Calculated properties

At the r2SCAN on r2SCAN+rVV10 geometries level, an N atom (bonded to 2 C and Si, and to Al of the surface) of intact adsorbed SiMe3(NMe2) on partially F-terminated AlN(0001) (three F to every four top Al atoms) (surface coverage 1.00 nm⁻²) (remark: the slab has an unscreened polarization field; a bond of the surface opens) shows a Q_Bader of N (ground state) of -1.56 e, a net Bader charge of the core-ionized nitrogen atom, core-hole charge included of -1.35 e and an adsorbate Bader electron gain in the core-hole state (overstates charge transfer) of 0.16.